Calculations on the reaction O-[C2H6ClSi]* + Hf(NMe2)4 → O-Hf(NMe2)3* + [C2H6ClSi]NMe2 (Hf(NMe2)4 = tetrakis(dimethylamido)hafnium) at a full inhibitor layer of dichlorodimethylsilane (bound by SiMe2Cl2 + H* → SiC2H6Cl* + HCl; 3.3 per nm²) on amorphous HfO2 with 6.7 OH per nm² (1.19 nm² cell, gas at 10 Pa) with transition-state theory on rev-vdW-DF2//r2SCAN+rVV10 (remark: not checked against measurements; a higher saddle may lie on the way; an unconfirmed saddle; one patch of a glass that a learned potential made; with estimated vibrations) yield an Arrhenius activation energy for reaction from the adsorbed state (250 °C) of 1.51 eV, a log10 of the rate constant from the adsorbed state in s⁻¹ at 250 °C of -3.9 and a log10 of the reactive sticking coefficient at 250 °C of -19.9.